Simulation summary

amorphous SiBC:H (35 at.% Si, 11 at.% B, 46 at.% C and 8 at.% H, ρ = 2.698 g/cm³) by r2SCAN+rVV10 (remark: a learned potential made the glass) => Young's modulus 289 GPa, mean bond length 1.867 Å, formation energy 0.113 eV/atom, pressure -3.9 GPa
amorphous Zn–Ga–O (23.2 at.% Zn, 21.4 at.% Ga and 55.4 at.% O) by r2SCAN with HSE06's shift (remark: a learned potential made the glass) => refractive index at 633 nm 1.935
amorphous GeSbSeS (atomic ratio Ge:Sb:Se:S = 10:28:52:10) by r2SCAN with HSE06's shift (remark: a learned potential made the glass) => refractive index at 1550 nm 2.852
amorphous SiAsSeS (atomic ratio Si:As:Se:S = 11.5:24:23.2:41.3) by HSE06 (remark: a learned potential made the glass) => computed gap without tail states 2.71 eV
amorphous GeSiSe (atomic ratio Ge:Si:Se = 25:11:64) by r2SCAN with HSE06's shift (remark: a learned potential made the glass; this method failed a lab check: Tauc gap, between like materials) => computed Tauc gap 1.57 eV
amorphous Al–Hf–Zr–O (12.8 at.% Al, 12.4 at.% Hf, 10.3 at.% Zr and 64.5 at.% O) by r2SCAN (remark: a learned potential made the glass) => static dielectric constant 16.5
amorphous SiC1.4N0.457 (ρ = 2.372 g/cm³) by r2SCAN with HSE06's shift (remark: a learned potential made the glass; this method failed a lab check: refractive index) => refractive index at 633 nm 2.568
amorphous Al60Mg19Si15Ti6 oxide by HSE06 (remark: a learned potential made the glass) => computed gap with tail states 4.56 eV
amorphous GeSbSeS (atomic ratio Ge:Sb:Se:S = 49:7:31:13) by r2SCAN (remark: a learned potential made the glass) => static dielectric constant 19.4
amorphous Si–Al–B–O–N (35.6 at.% Si, 2.8 at.% Al, 2 at.% B, 22.1 at.% O and 37.5 at.% N) by r2SCAN+rVV10 (remark: a learned potential made the glass) => density 2.836 g/cm³, Young's modulus 182 GPa, mean coordination of the cations 3.96, mean bond length 1.705 Å, formation energy -1.67 eV/atom
amorphous Zr–Ti–Ba–O (17.1 at.% Zr, 14.7 at.% Ti, 2.4 at.% Ba and 65.9 at.% O) by r2SCAN+rVV10 (remark: a learned potential made the glass) => density 4.822 g/cm³, Young's modulus 105 GPa, mean coordination of the cations 6.33, mean bond length 2.134 Å, formation energy -3.50 eV/atom
amorphous GaAsTeSe (atomic ratio Ga:As:Te:Se = 10:40:5:45) by HSE06 (remark: a learned potential made the glass) => computed gap without tail states 1.93 eV
amorphous Sn50Ge28W17Al5 oxide by r2SCAN+rVV10 (remark: a learned potential made the glass) => density 5.741 g/cm³, Young's modulus 86.7 GPa, mean coordination of the cations 5.18, mean bond length 1.944 Å, formation energy -1.86 eV/atom
amorphous Mg–Si–O (27.7 at.% Mg, 14.9 at.% Si and 57.4 at.% O) by r2SCAN (remark: a learned potential made the glass) => formation energy -2.914 eV/atom
amorphous WIrB (atomic ratio W:Ir:B = 50:11:39) by r2SCAN (remark: a learned potential made the glass) => density 16.08 g/cm³, mean coordination 11.2, mean bond length 2.563 Å, formation energy -0.00518 eV/atom
amorphous silicon nitride (Si3N4) by r2SCAN (remark: a learned potential made the glass) => static dielectric constant 9.34
amorphous GeAsSeS (atomic ratio Ge:As:Se:S = 23:21:26:30) by r2SCAN with HSE06's shift (remark: a learned potential made the glass; this method failed a lab check: Tauc gap, between like materials) => computed Tauc gap 1.76 eV
amorphous Al–Hf–Sr–O (24.1 at.% Al, 10.1 at.% Hf, 4.7 at.% Sr and 61.1 at.% O) by r2SCAN (remark: a learned potential made the glass) => static dielectric constant 11.8
amorphous AsTeSe (atomic ratio As:Te:Se = 28:42:30) by r2SCAN with HSE06's shift (remark: a learned potential made the glass; this method failed a lab check: Tauc gap, between like materials) => computed Tauc gap 0.890 eV
amorphous Ga–In–O (20.8 at.% Ga, 19.2 at.% In and 60 at.% O) by r2SCAN+rVV10 (remark: a learned potential made the glass) => density 6.065 g/cm³, Young's modulus 108 GPa, mean coordination of the cations 5.10, mean bond length 2.033 Å, formation energy -1.90 eV/atom
amorphous GeSiS (atomic ratio Ge:Si:S = 7:13:80) by HSE06 (remark: a learned potential made the glass) => computed gap without tail states 3.24 eV
amorphous Al–Y–Si–B–O (16.2 at.% Al, 9.6 at.% Y, 7.7 at.% Si, 5 at.% B and 61.5 at.% O) by r2SCAN+rVV10 (remark: a learned potential made the glass) => density 3.428 g/cm³, Young's modulus 104 GPa, mean coordination of the cations 4.68, mean bond length 1.911 Å, formation energy -3.24 eV/atom
amorphous BCN:H (48 at.% B, 8 at.% C, 39 at.% N and 5 at.% H, ρ = 3.013 g/cm³) by r2SCAN with HSE06's shift (remark: a learned potential made the glass; this method failed a lab check: refractive index) => refractive index at 633 nm 2.508
amorphous InSiSe (atomic ratio In:Si:Se = 7:14:79) by r2SCAN with HSE06's shift (remark: a learned potential made the glass; this method failed a lab check: Tauc gap, between like materials) => computed Tauc gap 1.49 eV